Calculated properties

Within r2SCAN+rVV10, the etch step (*O)SiF3 + H2O(g) → *OH + SiF3(OH)(g) (H2O breaking the last Si-O back bond; once the site has reacted with 1 HF) on α-quartz SiO2(0001) surface with 9.7 F atoms/nm² (1.44 nm² slab model) is found to have a zero-point vibrational energy (ZPVE) correction to the barrier height from the adsorbed state of -0.06 eV, a ZPE correction to the transition-state energy relative to the separated reactants of 0.01 eV, a ZPE correction to the reactant adsorption energy of 0.07 eV and a ΔZPE of reaction (isolated reactants to isolated products) of 0.04 eV.